Simulation summary

[TASK] O-vacancy defect near the interface of an amorphous Al2O3 film on amorphous In3GaZn2O8, 2.6 Å from interface 1 in a-In3GaZn2O8, coordinated by 3 In and 1 Zn (remark: one site in one model; a metastable level in HSE06; the glass itself may hold the carrier; the defect moves or rebonds away from this site; not converged with the cell's size; a lower structure may be missing; the same calculation in HSE06 missed its lab check): +2/+1 CTL referenced to the VBM of amorphous In3GaZn2O8 = 1.32 eV
[TASK] oxygen vacancy with incorporated nitrogen near the interface between amorphous HfO2 and the amorphous In3GaZn2O8 beneath it, d_int = 2.9 Å (in a-In3GaZn2O8, from interface #1) (remark: one site in one model; a metastable level in HSE06; the glass itself may hold the carrier; the same calculation in HSE06 missed its lab check): +2/+1 CTL referenced to the VBM of amorphous In3GaZn2O8 = 0.70 eV, +1/0 CTL referenced to the VBM of amorphous In3GaZn2O8 = 0.59 eV, 0/-1 CTL referenced to the VBM of amorphous In3GaZn2O8 = 0.73 eV